formula & case & theory & remark & summed spin population Σρ(C) [electrons] & summed spin population Σρ(Si) [electrons] \\
\hline
zinc-blende SiC & V_Si defect, 3C, q = +1, S = 1/2, approx. C2v & r2SCAN on HSE06 geometries & a lower, rearranged state exists; the state is in doubt; may be spin-contaminated & 0.96 & 0.04 \\